Simulation summary

At the r²SCAN+rVV10 level, the band of the antisymmetric Mo-Cl stretch of Cl bonded to Mo (one mode per cell) at the reacting site after the step O-MoCl4* + NH3 → O-MoCl3(NH2)* + HCl (earlier: MoCl5 binds at O-H and loses Cl as HCl) on α-cristobalite SiO2(101) surface with 4.9 single silanol groups per nm² (1.6 nm² cell) (remark: not checked against measurements; the product may have lower forms) shows an infrared intensity (per cell, field normal to the surface) of 0.6 km/mol.
At the DFT (PBEsol) level, the band of the bend of SiH bonded to Cl and two Si (the lower in wavenumber of 2 such; one mode per cell) at the reacting site before the step Cl* + H* → HCl(g) (with both atoms from the first of two neighbouring top atoms that aren't dimerised (SiH-Cl and GeH-H); each site atom also has an outer H) on otherwise H-terminated Si(001)-2×1 (2.4 nm² cell) (remark: not checked against measurements) shows an infrared intensity (per cell, field normal to the surface) of 0.0 km/mol.